| compound | space group | method | result |
|---|---|---|---|
| Ca5Pt4 | C2/m | r2SCAN | elastic constant C11 81.7 GPa; elastic constant C12 56.9 GPa; elastic constant C13 51.1 GPa; elastic constant C22 86.4 GPa; elastic constant C23 51.8 GPa; elastic constant C33 84.6 GPa |
| SrAu2ZnGa2 | P-3m1 | r2SCAN | elastic constant C11 146 GPa; elastic constant C12 89.1 GPa; elastic constant C13 33.4 GPa; elastic constant C33 103 GPa; elastic constant C44 17.0 GPa; elastic constant C14 6.2 GPa |
| Ag3SeF | R3, rhombohedral | r2SCAN | elastic constant C11 76.2 GPa; elastic constant C12 52.7 GPa; elastic constant C13 34.5 GPa; elastic constant C33 42.8 GPa; elastic constant C44 12.2 GPa; elastic constant C14 4.0 GPa |
| C12H28N4O2P2 | P-1, triclinic | r2SCAN+rVV10 | elastic constant C24 -1.6 GPa; elastic constant C25 0.3 GPa; elastic constant C26 -1.5 GPa; elastic constant C34 -2.3 GPa; elastic constant C35 1.4 GPa; elastic constant C36 0.8 GPa |
| BaMgTiF7 | P2_1/c, monoclinic | r2SCAN+U | elastic constant C44 31.1 GPa; elastic constant C55 27.8 GPa; elastic constant C66 36.0 GPa; elastic constant C15 5.0 GPa; elastic constant C25 -7.5 GPa; elastic constant C35 3.8 GPa |
| AuSb2 (gold diantimonide) | P-3m1, trigonal | r2SCAN+rVV10 | elastic constant C11 111 GPa; elastic constant C12 48.5 GPa; elastic constant C13 63.8 GPa; elastic constant C33 99.7 GPa; elastic constant C44 38.6 GPa; elastic constant C14 -23.9 GPa |
| Zr(Se2O5)(SeO4) | Cc, monoclinic | r2SCAN | elastic constant C44 10.2 GPa; elastic constant C55 33.1 GPa; elastic constant C66 21.4 GPa; elastic constant C15 -2.5 GPa; elastic constant C25 10.2 GPa; elastic constant C35 -1.6 GPa |
| La2Ru2Al3 | C2/m | r2SCAN | elastic constant C44 76.9 GPa; elastic constant C55 48.1 GPa; elastic constant C66 13.7 GPa; elastic constant C15 4.1 GPa; elastic constant C25 2.7 GPa; elastic constant C35 19.3 GPa |
| CrMn2B6 | Immm, orthorhombic | r2SCAN | elastic constant C11 545 GPa; elastic constant C12 161 GPa; elastic constant C13 177 GPa; elastic constant C22 736 GPa; elastic constant C23 163 GPa; elastic constant C33 696 GPa |
| Bi4NiS7 | C2/m | r2SCAN | elastic constant C46 -1.8 GPa |
| BaTi4Se8 | R-3m, rhombohedral | r2SCAN+rVV10 | elastic constant C11 92.4 GPa; elastic constant C12 18.7 GPa; elastic constant C13 17.3 GPa; elastic constant C33 50.2 GPa; elastic constant C44 14.7 GPa; elastic constant C14 -7.6 GPa |
| Co3(PO4)2·H2O | P2_1/c, monoclinic | r2SCAN+U | elastic constant C11 136 GPa; elastic constant C12 53.4 GPa; elastic constant C13 56.7 GPa; elastic constant C22 104 GPa; elastic constant C23 54.2 GPa; elastic constant C33 95.6 GPa |